First-principles data

When LiRhSc2 (space group Fm-3m) is calculated with DFT (LDA), the energy of formation is -0.58 eV per atom.

When Ta6WSi7 (space group C2/m) is calculated with DFT (LDA), the energy of formation is -0.15 eV per atom.

When ordered In0.4Ga0.6P0.6As0.4 (space group Cm) is calculated with rSCAN (remark: doubtful: it includes the strain energy of another functional's geometry), the energy of formation is -0.43 eV per atom.

When AuInO2 (space group P4mm) is calculated with PBE+D3 (remark: doubtful: it includes the strain energy of another functional's geometry), the energy of formation is -0.29 eV per atom.

We ran DFT (r2SCAN) on HfTi2WO8 (space group Imm2) and found that its energy of formation is -3.11 eV per atom.

We ran r2SCAN+D3(BJ) on AlCu2InO4 (space group P-3m1) and found that its energy of formation is -1.70 eV per atom.

When Ba2SrHf3O9 (space group Cmmm) is calculated with DFT-PBEsol, the energy of formation is -3.50 eV per atom.

When RhAl3 (space group Pm-3m) is calculated with DFT-PBE, the energy of formation is -0.49 eV per atom.

When RhIrNiAl (space group R3m) is calculated with DFT-PBE, the energy of formation is -0.23 eV per atom.

When TaPtTe4 (space group P2/m) is calculated with r2SCAN+D3(BJ), the energy of formation is -0.29 eV per atom.

We ran DFT (r2SCAN) on BiAlO3 (space group I4/mcm) (remark: doubtful: it includes the strain energy of another functional's geometry) and found that its energy of formation is -2.28 eV per atom.

We ran SevenNet-l3i5 (machine-learned potential) on cubic BaTiO3 (space group Pm-3m) and found that its energy of formation is -3.08 eV per atom. As measured, BaTiO3 (P4mm) has a formation enthalpy of -1647 kJ/mol (298 K).

We ran DFT (LDA) on ScIn3O6 (space group R3) (remark: doubtful: it includes the strain energy of another functional's geometry) and found that its energy of formation is -2.29 eV per atom.

When Nd9Mo4Fe (space group P63/mmc) is calculated with DFT-PBE, the energy of formation is 0.26 eV per atom.

We ran DFT (r2SCAN) on La2NiCdSb4 (space group P-4m2) and found that its energy of formation is -0.79 eV per atom.

We ran TPSS on Pd2NiSn (space group Pmmn) (remark: doubtful: it includes the strain energy of another functional's geometry) and found that its energy of formation is -0.41 eV per atom.

When Al3NP2 (space group P3m1) is calculated with PBEsol+D3(BJ), the energy of formation is -0.59 eV per atom.

We ran LAK on platinum dibismuthide (space group P-3m1) and found that its energy of formation is -0.18 eV per atom.

We ran DFT-PBE on ScAl2InO6 (space group R3) and found that its energy of formation is -2.73 eV per atom.

When Lu2TiAlO6 (space group I4/m) is calculated with MACE-MPA-0 (machine-learned potential), the energy of formation is -3.32 eV per atom.

We ran DFT-PBEsol on ordered Ba0.5Ca0.5SnO3 (space group P4/mmm) and found that its energy of formation is -2.24 eV per atom.

We ran SCAN on ordered GaP0.5As0.5 (space group Pmn21) and found that its energy of formation is -0.40 eV per atom.

We ran DFT-PBEsol on ordered MgGe0.5Si0.5O3 (space group R3) and found that its energy of formation is -2.56 eV per atom.

When Ga5N2Sb2As (space group C2) is calculated with DFT-PBEsol, the energy of formation is -0.12 eV per atom.

When SrZn2Sb2 (space group P-3m1) is calculated with SevenNet-l3i5 (machine-learned potential), the energy of formation is -0.49 eV per atom.

When NaNS2 (space group Imm2) is calculated with DFT-PBE, the energy of formation is 0.03 eV per atom.

When SrNbO2S (space group P4/mmm) is calculated with MACE-MPA-0 (machine-learned potential), the energy of formation is -2.33 eV per atom.

We ran DFT-PBEsol on IrCo2NiPt4 (space group P4/mmm) and found that its energy of formation is 0.12 eV per atom.

We ran DFT (r2SCAN) on ordered WS0.5SeTe0.5 (space group P3m1) (remark: doubtful: it includes the strain energy of another functional's geometry) and found that its energy of formation is -0.50 eV per atom.

We ran PBE+D3(BJ) on NbWS2Se2 (space group P-6m2) and found that its energy of formation is -0.85 eV per atom.

We ran MS2 on Ti3Co3Ge2Si (space group P-62m) (remark: doubtful: it includes the strain energy of another functional's geometry) and found that its energy of formation is -0.68 eV per atom.

We ran DFT-PBE on NbMn2P12 (space group C2/c) and found that its energy of formation is -0.41 eV per atom.